First-principles data

substitutional C on an O site with added H near the amorphous HfO2/amorphous InGaZnO4 interface, 6.7 Å into the a-InGaZnO4 from interface 1 by TASK (remark: one site in one model; a metastable level in HSE06; the same calculation in HSE06 missed its lab check) → ε(0/-1) − E_VBM, a-InGaZnO4 1.21 eV
V_Al near the a-Al2O3/a-InGaZnO4 interface, 1.8 Å into the a-Al2O3 from interface 1 by DFT-HSE06 (remark: one site in one model; the glass itself may hold the carrier; this method missed its lab check) → ε(0/-1) − E_VBM, a-InGaZnO4 0.77 eV
near-interface C_O with added H in a-SiO2/a-InGaZnO4 (model 2), 1.9 Å into the a-InGaZnO4 from interface 1 by TASK (remark: one site in one model; a metastable level in HSE06; the glass itself may hold the carrier; the same calculation in HSE06 missed its lab check) → ε(+2/+1) − E_VBM, a-InGaZnO4 0.71 eV